* clean CoSi2(111) with the surface stacking sequence Si/Co/Si, surface Co atom (bonded to 7 Si, and to Mo of the adsorbate; 0.6 Å below the adsorbate-free surface's top heavy atom) beside reacted Mo(CO)6 (split into C5MoO5 (on Co and Si) and CO (on Co)), coverage 0.91 per nm²: r²SCAN+rVV10 (remark: other products may be lower) distance from Co to its nearest bonded Si neighbour 2.21 angstrom, largest bond length d(Co–Si) 2.33 angstrom, r(Co_surf–Mo_ads) 2.98 angstrom
* wz-ZnO with Sc and compensating vacancies on 4.17% and 2.08% of the cation lattice sites, respectively, stress-free, one quasi-random Zn45Sc2O48 cell, single domain: HSE06 (remark: not checked against measurements; functionals disagree widely) 33 component of the piezoelectric stress tensor e 1.54 C/m2
* one chlorine atom incorporated on the aluminum sublattice of Al3Sc at 4.9 Å below the Al/Sc-terminated (111) face: rev-vdW-DF2 (remark: this method missed its lab check on pure metals) reaction energy for substituting Cl for Al, consuming HCl(g) and yielding ½ H2(g) and Al(s) 1.45 eV
* SiH2(a) → SiH(a) + H(a) on the Ru(10-11) facet: harmonic transition-state theory on optB88-vdW//rev-vdW-DF2 (remark: the same calculation in rev-vdW-DF2 missed its lab check on barriers) log₁₀ of the forward rate constant k_f (s⁻¹) at 200 °C 13.0, log₁₀ of the forward rate constant k_f (s⁻¹) at 300 °C 13.1, log₁₀ of the forward rate constant k_f (s⁻¹) at 400 °C 13.1, log10 of the backward rate constant in site⁻¹ s⁻¹ at 300 °C and unit coverages 6.1
* V_O–N complex near the a-Al2O3/a-In3GaZn2O8 interface, 2.6 Å into the amorphous In3GaZn2O8 from interface 1: r2SCAN (remark: one site in one model; one charge is only metastable; the glass itself may hold the carrier; the same calculation in HSE06 missed its lab check) +1/0 CTL referenced to the VBM of amorphous In3GaZn2O8 -0.01 eV
* an isolated pair of neutral Sr and Os atoms, lowest electronic state found, head-on collision, by centre-of-mass energy: scalar-relativistic MP2 (remark: not checked against measurements; lacks spin-orbit coupling, which matters here; far from CCSD(T), as second order isn't enough) closest-approach distance at 1 eV 1.877 angstrom, closest-approach distance at 3 eV 1.756 angstrom, closest-approach distance at 10 eV 1.598 angstrom, closest-approach distance at 30 eV 1.409 angstrom
* amorphous SiO2 with 4.1 OH per nm², etch step (*O)SiF3 + HF(g) + HF(g) → *OH + HF(g) + SiF4(g) (HF breaking the last Si-O back bond, with a second HF as the proton's relay; once the site has reacted with 2 HF), at a site where one Si atom starts bonded to F at 1.56, F at 1.57, F at 1.57, O at 1.60 Å, 1.45 nm² cell: HSE06-D3(BJ)//r²SCAN+rVV10 (remark: not checked against measurements; a better way to the gas may need less; one patch of a glass that a learned potential made; one site of one small amorphous model; the surface is metastable, as it has a lower form) E_des of both gaseous products 0.78 eV
* [Mg(C3H2O4)(H2O)4]⁰(aq), octahedral, singlet, ligand bound by 2 carboxyl O; ligand, in any protonation state: malonate: ωB97M-V/SMD//B3LYP-D4 with no outer waters Wiberg index of the magnesium–carboxyl oxygen bond 0.11, Mg–OH2 Wiberg bond index 0.09
* amorphous InGaZnO4 cooled from the melt at 270 K/ps, O atom (bonded to 2 In and 1 Ga; 3.71 Å from the defect) at an O vacancy (charge +2; the missing O was bonded to 2 In and 1 Ga; nearest metals In at 2.6 Å, In at 2.6 Å, Zn at 2.8 Å, In at 2.9 Å and Ga at 3.1 Å): r2SCAN (remark: not checked against measurements; a learned potential made the glass; without the cell's charged background, about 0.2 eV higher per unit of positive charge; with the core hole its sign may differ) O 1s binding energy shift in the initial-state approximation, relative to the O mean in the pristine film -0.04 eV, defect-induced initial-state shift in the O 1s binding energy of the same atom 0.22 eV
* w-AlN, Al-site vacancy, charge -1, spin 1, about Cs symmetry, nucleus: Al with 4 N at 1.86 to 1.90 Å, 1.89 Å from the atom with the most spin: DD-PBE0 on HSE06 geometries (remark: the isotropic part lacks core polarization) ²⁷Al Fermi contact coupling A_iso -12.3 MHz, b(²⁷Al) = (A_∥ − A_iso)/2 0.58 MHz
* rock-salt TaC(001) / bcc Mo(110) junction, listed from the bottom up, matched at 5:7 surface cells, strained by up to 0.6%, each crystal's close-packed rows turned from the last one's by 9°: PBEsol (remark: the same calculation in r2SCAN missed its lab check; an idealized interface) work of adhesion between TaC (bottom) and Mo (top) 3.52 J/m²
* 3C-CSi, La incorporated on the C sublattice: HSE06 (remark: not converged with the cell's size; a less sure level; less sure for a partly filled d or f shell; a charge may not be stable; not checked against measurements) transition level ε(2+/+) measured from the VBM 1.73 eV, transition level ε(2+/+) measured down from the CBM 0.50 eV
* amorphous In-Ga-Zn oxide (In:Ga:Zn = 1:2:1), O atom (bonded to 2 In and 1 Ga; 3.37 Å from the defect) at interstitial H (charge -1; as a hydroxyl; nearest metals Ga at 2.4 Å, In at 2.5 Å, Ga at 3.0 Å, In at 3.3 Å and Ga at 3.3 Å): r2SCAN (remark: not checked against measurements; a learned potential made the glass; metals trap two of the electrons, and in HSE06 such forms are almost never as stable as charge +1; includes a lasting rearrangement of the glass; without the cell's charged background, about 0.2 eV higher per unit of positive charge; with the core hole its sign may differ) O 1s binding energy shift in the initial-state approximation, relative to the O mean in the pristine film 0.14 eV, defect-induced initial-state shift in the O 1s binding energy of the same atom -0.26 eV
* amorphous oxide with a metal composition of In:Ga:Zn = 3:1:1, In atom (bonded to 6 O; 3.57 Å from the defect) at an O vacancy holding one H (charge +1; as H on metal; the missing O was bonded to 2 In and 1 Ga; nearest metals Ga at 1.6 Å, In at 2.2 Å, In at 2.6 Å, In at 3.2 Å and In at 3.6 Å): LAK on r²SCAN geometries (remark: such values missed their lab check, which had only other elements; a learned potential made the glass) C_Q(¹¹⁵In) -166 MHz
* ion-pair production in the gas phase (e + SiF(NH2) → Si(NH2)⁺ + F⁻ + e): PBE0-D3(BJ)//ωB97X-D3(BJ) (remark: not checked against measurements) thermodynamic threshold (T = 0 K) 9.85 eV
* the 180° domain wall on (10-10) in wurtzite Al0.870Sc0.130N, the zigzag inversion boundary IDB*, one random arrangement of 216 sites: r²SCAN+rVV10 mean Al bond length inside a domain 1.898 angstrom, mean Sc bond length inside a domain 2.058 angstrom, l_av(Al), domain wall 1.892 angstrom, l_av(Sc), domain wall 2.064 angstrom
* β-Si3N4(0001) with 6.0 OH and 6.0 NH per nm², reaction O-H* + Hf(OtBu)4 → O-Hf(OtBu)3* + tBuOH (Hf(OtBu)4 = tetrakis(tert-butoxo)hafnium), 1.50 nm² cell: optB88-vdW//r²SCAN+rVV10 (remark: r2SCAN+rVV10 missed its lab check on barriers; the slab has a lower form) activation barrier from the adsorbed state 0.42 eV, energy of the transition state with respect to the separated reactants -0.93 eV
* the gas-phase ion-pair formation e⁻ + SF3 → SF2⁺ + F⁻ + e⁻: CCSD(T)//ωB97X-D3(BJ) (remark: not checked against measurements) thermodynamic threshold (T = 0 K) 9.03 eV
* polar orthorhombic ZrO2 (space group 29) with a cation-site Ti fraction of 6.25%, clamped to the polar phase's (111) plane at -2% biaxial strain, in its own lowest orientation, one quasi-random Zr30Ti2O64 cell: r2SCAN (remark: not checked against measurements) smallest pseudocubic lattice constant 5.023 angstrom, intermediate pseudocubic lattice constant 5.040 angstrom, longest pseudocubic lattice constant 5.233 angstrom
* gallium zinc oxide (amorphous, 1 Ga per 2 Zn), Zn atom (bonded to 5 O; 3.57 Å from the defect) at interstitial H (charge +1; as a hydroxyl; nearest metals Zn at 2.3 Å, Zn at 2.4 Å, Ga at 2.5 Å, Zn at 2.5 Å and Zn at 2.6 Å): r2SCAN (remark: not checked against measurements; a learned potential made the glass; without the cell's charged background, about 0.2 eV higher per unit of positive charge; with the core hole its sign may differ) Zn 1s binding energy shift in the initial-state approximation, relative to the Zn mean in the pristine film -0.25 eV, defect-induced initial-state shift in the Zn 1s binding energy of the same atom 0.14 eV
* atom of sulfur adsorbed on OH- and H-functionalized Si(100)-2×1 (one of each on every dimer, OH groups aligned on the same side of the row), coverage 0.85 per nm²: RPBE-D3//r²SCAN+rVV10 (remark: not checked against measurements; a bond of the surface opens) adsorption energy (negative if bound) -4.42 eV
* OH⁻-mediated Ga–P bond scission in the GaP model cluster Ga(OH)2(H2O)-PH2 in water, 1 further explicit water, etchant at 1 mol/L, hydrolysis: DLPNO-CCSD(T)/CBS//B3LYP-D4 plus ωB97M-V/SMD solvation (remark: this method missed its lab check; the change with temperature is unreliable; the metal has fewer neighbors than in many solids, so may react far more easily than its film; the metal may hold too few waters; with so few waters the separated reactants lie too high, so the etchant seems too reactive; ωB97M-V's barriers on metals are below measured ones) log10(k_Eyring/s⁻¹) per bond at 80 °C with 1 mol/L etchant -2.8
* gaseous C2H5F⁺, doublet, cation of: fluoroethane: ωB97X-D3(BJ) ZPE 1.740 eV, ω_min (harmonic) 196 cm⁻¹, highest harmonic frequency 3256 cm⁻¹
* DB_In (back bonds to 2 P + 1 O) near the Al2O3/InP interface on the In-terminated (001) face of InP, 0.4 Å into the InP from interface 1, the upper cation-terminated (001) face of InP against Al2O3, Fermi level at the VBM of InP, against H2 molecules: HSE06 (remark: one site in one model; includes a wider rearrangement of the stack; not checked against measurements) formation energy in charge state +1, referenced to the H-passivated site -0.82 eV